{"formula": "reaction cyclo[C(CH2CH3)(SiH2)CHCHCHCH]* → (EtCp)* + SiH2* on Ni/Si-terminated NiSi(010) (axes b < a < c)", "xc": "RPBE//rev-vdW-DF2", "activation barrier relative to the adsorbed reactant [eV]": 0.69}
{"formula": "methylated a-SiO2 (SiOCH model) with 2.8 Si-CH3 and 1.4 OH per nm²", "case": "reaction OH* + ethanedithiol → C2H5S2* + H2O (ethanedithiol = 1,2-ethanedithiol), cell footprint 1.45 nm²", "xc": "HSE06-D3(BJ)//r²SCAN+rVV10", "remark": "r2SCAN+rVV10 missed its lab check on barriers; a lower path may exist; one patch of a glass that a learned potential made; the slab may have a lower form", "activation barrier from the adsorbed state [eV]": 1.83, "transition-state energy relative to the separated reactants [eV]": 0.88}
{"formula": "polar orthorhombic (Pca21) Hf0.5Zr0.5O2 with Lu on 6.25% of the cation sites and compensating vacancies on 1.56% of the O sites", "case": "(001) film at 0% biaxial strain, one quasi-random Hf15Zr15Lu2O63 cell, single domain, axis 1 the long one and 3 along the polarization as counted from fluorite", "xc": "LDA", "remark": "not checked against measurements", "d33,f along the film normal [pm/V]": -3.76}
{"formula": "gas-phase reaction La(SH)3 → La(SH)2 + SH", "xc": "CCSD(T)//PBE0-D3(BJ)", "remark": "not checked against measurements", "bond-breaking enthalpy at 298 K [kJ/mol]": 386.4}
{"formula": "zinc blende Al0.67Sc0.33N with P on 8.33% of the anion sites", "case": "fully relaxed Al32Sc16P4N44 supercell, one special quasi-random structure", "xc": "PBEsol", "remark": "not checked against measurements", "unit-cell edge length a [Å]": 4.611}
{"formula": "m-hafnia", "case": "Cr on the Hf site, charge +2, spin 1, about C1 symmetry, nucleus: O with 3 Hf at 2.17 to 2.41 Å and 1 Cr at 2.18 Å, 2.18 Å from the atom with the most spin", "xc": "r²SCAN on HSE06 geometries", "remark": "a lower, rearranged state exists", "¹⁷O quadrupole coupling constant [MHz]": -2.17, "∫(ρ↑ − ρ↓) dV over the atom's Voronoi cell [electrons]": 0.060}
{"formula": "thermal ALD of Ir on Ir(111) from Ir(acac)3, then CH3CH2OH", "case": "doses: 10 Pa for 2 s then 100 Pa for 10 s, with 5 s purges, acac: acetylacetonate", "xc": "a mean-field microkinetic model on optB88-vdW//rev-vdW-DF2 (worse than guessing on published processes)", "remark": "this model missed its lab check; the model has no sink for the precursor's carbon, so any that stays limits growth; no growth of Ir, with solid C favoured; that may be false, as this functional puts deposition too far uphill", "net Ir deposition per ALD cycle at 100 °C [atoms/nm²]": 0.00, "net Ir deposition per ALD cycle at 200 °C [atoms/nm²]": 0.00, "net Ir deposition per ALD cycle at 300 °C [atoms/nm²]": 0.00, "net Ir deposition per ALD cycle at 400 °C [atoms/nm²]": 0.00}
{"formula": "a-TiO2 with an OH site density of 4.1 sites/nm²", "case": "reaction C4H9S* + H2O → BuSH + OH* at a full inhibitor layer of butanethiol (bound by BuSH + OH* → C4H9S* + H2O; 2.7 per nm²), cell footprint 1.46 nm²", "xc": "optB88-vdW//r²SCAN+rVV10", "remark": "r2SCAN+rVV10 missed its lab check on layers' densities and losses; one patch of a glass that a learned potential made", "activation barrier from the adsorbed state [eV]": 0.64, "transition-state energy relative to the separated reactants [eV]": -0.14, "reaction energy before product desorption, relative to the separated reactants [eV]": -0.80, "overall reaction energy, separated reactants to separated products [eV]": 0.34, "gaseous product desorption energy [eV]": 1.14}
{"formula": "isolated slab with 6 metal-atom layers built from bulk P21/c Hf0.5Zr0.5O2 in the (001) orientation", "case": "27 Å² surface cell with 1 × (3 O replaced with 2 N) on top and the same number on the bottom, alternating planes of Hf and Zr", "xc": "r²SCAN+rVV10", "remark": "not checked against measurements", "average metal–nitrogen bond distance for N bonded to 4 cations on the side with the higher vacuum level [Å]": 2.13, "avg. N Bader charge (bound to 4 cations, higher-E_vac face) [e]": -1.71, "average metal–oxygen bond distance for O bonded to 2 cations on the side with the higher vacuum level [Å]": 2.04, "avg. O Bader charge (bound to 2 cations, higher-E_vac face) [e]": -1.29, "average metal–oxygen bond distance for O bonded to 3 cations on the side with the higher vacuum level [Å]": 2.06, "avg. O Bader charge (bound to 3 cations, higher-E_vac face) [e]": -1.33}
{"formula": "pristine Cu(111)", "case": "reaction Hf(OiPr)4 → C12H27HfO4* + H* (by C-H scission; Hf(OiPr)4 = tetraisopropoxohafnium) at a full inhibitor layer of butanethiol (bound by BuSH → C4H9S* + ½ H2; 6.1 per nm²), less one molecule per cell,, surface cell area 1.48 nm², p = 10 Pa", "xc": "transition-state theory on rev-vdW-DF2//r²SCAN+rVV10", "remark": "not checked against measurements; an unconfirmed saddle; with estimated vibrations", "Arrhenius activation energy Ea with the adsorbed state as initial state, T = 250 °C [eV]": 1.85, "base-10 logarithm of the unimolecular rate constant from the adsorbed state in s⁻¹ at 250 °C": -5.9, "log10 of the reaction probability per impingement at T = 250 °C": -19.5}
{"formula": "CsCl-type HfRh", "case": "crystal structure from r2SCAN", "xc": "r²SCAN + spin-orbit coupling", "remark": "the lattice has imaginary phonons at 295 K in one or more functionals", "ballistic conductance per unit area across the (001) plane [×10¹⁵ S/m²]": 1.09, "ballistic conductance per unit area across the (110) plane [×10¹⁵ S/m²]": 1.19, "ballistic conductance per unit area across the (111) plane [×10¹⁵ S/m²]": 1.24}
{"formula": "sphalerite zinc(II) selenide", "case": "Si interstitial defect, μi = μi(pure element) for every species", "xc": "rev-vdW-DF2 with HSE06 band edges", "remark": "a lower state may be missing; not checked against measurements", "energy of defect formation with the Fermi level at the gap centre [eV]": 3.35, "preferred defect charge q with the electron chemical potential at mid-gap [e]": 2}
{"formula": "an O vacancy with added S near the interface of amorphous Al2O3 on amorphous InGaZnO4", "case": "0.7 Å into the amorphous InGaZnO4 from interface 2", "xc": "HSE06", "remark": "one site in one model; a lower structure may be missing; includes a wider rearrangement of the stack; an unsure charge correction; not checked against measurements", "binding energy Eb referenced to an isolated S atom, positive for a bound state, for the Fermi level at the valence band maximum of amorphous InGaZnO4 [eV]": 6.49, "energy required to remove the S atom to a free atom, with the Fermi level at midgap of amorphous InGaZnO4 [eV]": 3.86}
{"formula": "a-SiCN:H with 39 at.% H (modeled as Si36N22C28H54)", "case": "reaction Si-N + HF → Si-F + H-N of one molecule with one Si-N bond, at one 1.79 Å bond picked for a low product, with the attacked Si bonded to 4 N, and the leaving N to 3 Si at angles of 112° and 127° to the bond, in the product", "xc": "r²SCAN+rVV10", "remark": "the glass is a bond-switching model; the molecule splits at another bond first", "Bader atomic charge Q of the attacked silicon centre [e]": 3.16, "Bader effective charge of the departing N atom [e]": -2.02, "net Bader charge on the reacting molecule's F [e]": -0.87, "atoms-in-molecules (AIM) net charge of the transferred hydrogen [e]": 0.45}
{"formula": "electron-induced heterolysis Fe(PF3)3 → Fe(PF3)2⁺ + PF3⁻ in the gas phase", "xc": "PBE0-D3(BJ)//ωB97X-D3(BJ)", "remark": "not checked against measurements", "thermodynamic threshold (T = 0 K) [eV]": 8.02}
{"formula": "vanadium", "sg": "Im-3m, no. 229", "case": "N–vacancy complex, N in 5-fold V coordination", "xc": "r²SCAN+rVV10 on rescaled r²SCAN geometries", "remark": "not checked against measurements; run without spin, though r2SCAN would give the crystal moments; a site further from the vacancy may bind it more", "ZPE-uncorrected E_bind(N_i–vacancy) with attraction taken as positive [eV]": -0.14, "N–vacancy binding energy (relative to interstitial N, positive for attraction, with r2SCAN ZPE correction) [eV]": -0.14}
{"formula": "amorphous gallium zinc oxide (1:2 Ga:Zn) with one O replaced by N", "case": "O site originally coordinated by two Ga at 1.83 and 1.85 Å and one Zn at 1.99 Å", "xc": "r2SCAN", "remark": "a learned potential made the glass; not checked against measurements, and a related check on crystals missed; the RPA puts such levels lower in energy; one site in one model", "(+/-) level's depth below the conduction band minimum [eV]": 1.27}
{"formula": "first transition state in the aqueous cleavage of the Ge-O bond of GeH2(GeH3)-OH (a cluster model of germanium) by H3PO4", "case": "3 further explicit waters, etchant at 1 mol/L, associative path; at this point: Ge-O forms and H transfer", "xc": "B3LYP-D4/C-PCM", "Ge–O distance to the leaving group [Å]": 1.955, "absolute value of the imaginary frequency [cm^-1]": 274, "r(Ge–O, forming) [Å]": 2.458, "angle between the forming bond and the leaving-group bond [°]": 172}
{"formula": "pristine Ru(0001)", "case": "tricarbonyl(trimethylenemethane)ruthenium adsorbed on a full inhibitor layer of acetylacetone (enol) (bound by Hacac → C5H7O2* + ½ H2; 2.5 per nm²), surface cell area 1.57 nm², p = 10 Pa", "xc": "transition-state theory on r²SCAN+rVV10", "remark": "not checked against measurements; with estimated vibrations", "common logarithm of the fraction of sites occupied by the intact molecule at equilibrium at 250 °C, disregarding reactions": -8.6}
{"formula": "polar orthorhombic (Pca21) HfO2 with 12.5% Si on the cation sites, the dopants filling adjacent cation planes in turn, normal to the a axis", "case": "Hf28Si4O64 cell, zero applied stress, homogeneous P reversal with polar → spacer and spacer → polar layer transformation", "xc": "r²SCAN+rVV10", "remark": "not checked against measurements", "switching barrier Eb [meV per formula unit]": 63.4, "E_reversed − E_initial (dopants fixed in place) [meV per formula unit]": 22.8, "ferroelectric polarization Ps along c, half of the total reversal 2P_s [μC/cm2]": 36.8}
{"formula": "a-InGaZnO4:H_i", "case": "q = -1, d(H–Zn) = 1.68, 1.79 Å, d(H–In) = 2.16 Å, nearest H···O = 2.40 Å", "xc": "r2SCAN", "remark": "a learned potential made the glass; this method's wavenumbers just missed their lab check", "highest harmonic vibrational frequency of H [cm^-1]": 1464, "Bader charge on H [e]": -0.47}
{"formula": "amorphous In-Ga-Zn-O (In:Ga:Zn = 3:1:2)", "case": "O atom (neighbours Ga at 1.96 Å (which has 5 O), In at 2.04 Å (5 O), In at 2.20 Å (5 O), In at 2.24 Å (6 O)), defect-free, quenched sample 4, rearranged to a lower-energy structure, broadened by 1 eV, energy axis aligned to the experimental ZnO peak", "xc": "r²SCAN with a full core hole", "remark": "not checked against measurements; a learned potential made the glass", "O K-edge absorption cross section at the 1st of 2 peaks [Mb]": 0.98, "σ_peak (O K-edge, 2nd of 2 peaks) [Mb]": 0.78}
{"formula": "elementary step WOF2* + * → WF2* + O* on W(110)", "xc": "r²SCAN+rVV10//rev-vdW-DF2", "remark": "the same calculation in rev-vdW-DF2 missed its lab check; the barrier may be too low, as DFT didn't follow the whole path", "activation barrier relative to the adsorbed reactant [eV]": 0.27, "saddle-point energy with respect to the gaseous reactant [eV]": -4.80}
{"formula": "Li and Hf co-doped wurtzite GaN (12.5% and 25% of cation sites, respectively)", "case": "fully relaxed Ga30Hf12Li6N48 supercell, one special quasi-random structure", "xc": "LDA", "remark": "not checked against measurements", "electromechanical coupling coefficient k_t² [%]": 23.2}
{"formula": "H-terminated Ge(110) except at the reaction site", "case": "reaction SnCl4(g) → SnCl3* + Cl* (dissociative adsorption) at two bonded surface atoms (bare Ge and bare Ge), cell cross-section 1.36 nm² parallel to the surface", "xc": "HSE06-D3(BJ)//r²SCAN+rVV10", "remark": "not checked against measurements", "E_rxn (product vs. separated reactants) [eV]": -2.69}
{"formula": "4H-silicon carbide", "case": "pair made of As on the Si site and a vacancy on the Si sublattice, 4H polytype, charge -1, spin 1, on the quasi-cubic site of Si and the quasi-cubic site of Si, about C1 symmetry, nucleus: Si with 4 C at 1.83 to 1.90 Å, 1.83 Å from the atom with the most spin, the higher in isotropic coupling's size of 2 such", "xc": "DD-PBE0 on HSE06 geometries", "remark": "the isotropic part lacks core polarization", "isotropic ²⁹Si hyperfine parameter A_iso [MHz]": 15.1, "A_dip(²⁹Si) (A∥ = A_iso + 2A_dip) [MHz]": 0.14}
{"formula": "pristine Mo(110)", "case": "C6H6 adsorbed, cell footprint 1.12 nm²", "xc": "transition-state theory on optB88-vdW//r²SCAN+rVV10", "remark": "not checked against measurements", "activation energy of non-dissociative desorption at 250 °C (Arrhenius) [eV]": 2.34, "lg(k_des/s⁻¹), molecular desorption, T = 150 °C": -10.7, "lg(k_des/s⁻¹), molecular desorption, T = 250 °C": -5.3, "lg(k_des/s⁻¹), molecular desorption, T = 350 °C": -1.7, "lg(k_des/s⁻¹), molecular desorption, T = 450 °C": 0.8}
{"formula": "supported Ru_4 cluster on bare MgO(100)", "case": "most stable of the structures adsorbed flat", "xc": "r²SCAN+rVV10", "shortest Ru-Ru internuclear distance in the cluster [Å]": 2.30, "shortest bond length to surface O [Å]": 2.15, "Σq_Bader over the cluster atoms [e]": -0.57, "net spin magnetisation of the cluster by Hirshfeld partitioning [Bohr magnetons]": 5.6, "cluster–support adhesion energy, E_adh (gas-phase cluster fixed in the adsorbed geometry as reference, positive for binding) [eV]": 3.28}
{"formula": "an adlayer of atomic C on Si-terminated NiSi2(111)", "case": "1.15 nm² cell", "xc": "optB88-vdW//rev-vdW-DF2", "remark": "not checked against measurements", "average formation energy per adsorbate at a coverage of 0.9 nm⁻², relative to gas-phase CH4 and H2 [eV]": 3.05}
{"formula": "bare Si(100) in the p(2×2) buckled-dimer reconstruction", "case": "O atom (bonded to C, and to Si of the surface; O-C 1.20 Å, O-surface Si 1.95 Å) of intact adsorbed W(CO)6, surface coverage 0.85 nm⁻²", "xc": "r²SCAN on r²SCAN+rVV10 geometries", "remark": "at best metastable, as a reacted form is lower; less sure, as electrons probably drifted into a level that the hole pulls down", "atoms-in-molecules (AIM) charge on O with the core vacancy present and its charge counted [e]": -0.84, "number of electrons gained by the adsorbate on core-hole formation from Bader analysis, which overestimates the charge transfer": 0.22}
{"formula": "α-PbO2-type TiO2 with 1 Al for Ti and 1 Sb for Ti in 8 formula units", "case": "lowest arrangement found, stress-free", "xc": "r²SCAN+rVV10", "remark": "this method missed its lab check; these methods wrongly put other TiO2 phases below rutile; the α-PbO2-type cell's phonons weren't tested", "relative phase energy E − E(rutile) [meV per formula unit]": -5.2}
{"formula": "Au monomer on Al(111)", "xc": "transition-state theory on RPBE with r²SCAN+rVV10's prefactor", "remark": "the same calculation in r2SCAN+rVV10 missed its lab check on barriers; the prefactor is assumed, and may be tenfold off", "single-path rate of place exchange between adatom and surface atom at 25 °C [s⁻¹]": 660, "single-path rate of place exchange between adatom and surface atom at 100 °C [s⁻¹]": 49000, "single-path rate of place exchange between adatom and surface atom at 250 °C [s⁻¹]": 6.8e+06, "single-path rate of place exchange between adatom and surface atom at 400 °C [s⁻¹]": 1e+08}